Computed values

Compound	Space group	Case	Functional	Remark	Result
Al5NP4	Imm2, #44	-	PBE	-	directionally averaged hole effective mass (harmonic mean) 0.440 m₀; Voigt–Reuss–Hill shear modulus 52.58 GPa; Hill-averaged Young's modulus 132.5 GPa
B6N5As	R32, #155	under 1.5 GPa	GFN1-xTB (tight binding)	-	directionally averaged hole effective mass (harmonic mean) 0.664 m₀
La3NbO7	Cmcm, #63	uniaxially strained by -4.5% along [100]	PBE	doubtful	directionally averaged hole effective mass (harmonic mean) 0.929 m₀
ordered Ge0.5Si0.5O2	C2, #5	(001) in-plane biaxial strain of +1.5%	PBE	doubtful	directionally averaged hole effective mass (harmonic mean) 3.572 m₀
SnBrI	-	2D slab	PW91	-	directionally averaged hole effective mass (harmonic mean) 1.081 m₀
Si8CGe7	C2, #5	-	LDA	-	directionally averaged hole effective mass (harmonic mean) 0.219 m₀
TiSiO4	I-4, #82	-	PBE	doubtful	directionally averaged hole effective mass (harmonic mean) 1.624 m₀
ordered In0.125Al0.875P	R3m, #160	-	PBEsol	-	directionally averaged hole effective mass (harmonic mean) 0.393 m₀
CsInI4	Cmmm, #65	-	r2SCAN	-	directionally averaged hole effective mass (harmonic mean) 2.352 m₀
Sr3HfTi2O9	P4/mmm, #123	under 2.5 GPa	r2SCAN	-	directionally averaged hole effective mass (harmonic mean) 1.257 m₀
In2GaAlO6	R3	+1.5% biaxial strain in the (11-20) plane, other dimensions held	PBEsol	doubtful	directionally averaged hole effective mass (harmonic mean) 1.862 m₀
Ba2InNbO6	P4/mmm, #123	(001) in-plane biaxial strain of -0.5%	PBE	doubtful: the gap is so narrow that the bands may be inverted	directionally averaged hole effective mass (harmonic mean) 0.628 m₀
AlHf2NbO8	Cmm2, #35	-	PBE	-	directionally averaged hole effective mass (harmonic mean) 1.922 m₀
Cs4PbSnSe6	Cm, #8	-	PBE	doubtful	directionally averaged hole effective mass (harmonic mean) 1.919 m₀
SrSnS2	P21/c, #14	-	PBE	-	directionally averaged hole effective mass (harmonic mean) 0.221 m₀
W3MoSe6Te2	P3m1	+1.5% biaxial strain in the (0001) plane	LDA	-	directionally averaged hole effective mass (harmonic mean) 0.740 m₀